{"compound": "V6O", "space_group": "P-31m", "method": "vdW-DF-cx", "formation energy per atom [eV/atom]": -0.53}
{"compound": "PbZrPI", "space_group": "R3m", "method": "HSE06", "remark": "doubtful: it includes the strain energy of another functional's geometry", "formation energy per atom [eV/atom]": -0.56}
{"compound": "Co5Hg", "space_group": "Cmmm", "method": "PBEsol", "formation energy per atom [eV/atom]": 0.23}
{"compound": "Ag2Au5", "space_group": "R-3m", "method": "HSE06", "remark": "doubtful: it includes the strain energy of another functional's geometry", "formation energy per atom [eV/atom]": -0.02}
{"compound": "ordered Hf0.2Ti0.8N", "space_group": "I4/mmm", "method": "PET-MAD-S 1.6 (machine-learned potential)", "formation energy per atom [eV/atom]": -1.96}
{"compound": "rhombohedral Ba2BiTaO6", "method": "PBEsol", "formation energy per atom [eV/atom]": -2.59}
{"compound": "LaInCaTe3", "space_group": "Cmcm", "method": "BEEF-vdW", "remark": "doubtful: it includes the strain energy of another functional's geometry", "formation energy per atom [eV/atom]": -1.10}
{"compound": "ScRhH6", "space_group": "R-3m", "method": "MS0", "formation energy per atom [eV/atom]": -0.31}
{"compound": "SrBiFeSnO6", "space_group": "R3", "method": "PBEsol", "remark": "not the ground state", "formation energy per atom [eV/atom]": -1.75}
{"compound": "In5GaAs4Sb2", "space_group": "Pmm2", "method": "LDA", "formation energy per atom [eV/atom]": -0.17}
{"compound": "TiNbCo5Pt", "space_group": "Pmm2", "method": "HSE06", "formation energy per atom [eV/atom]": 0.05}
{"compound": "Ti2Nb3Cu5", "space_group": "P4/mmm", "method": "HSE06", "formation energy per atom [eV/atom]": 0.11}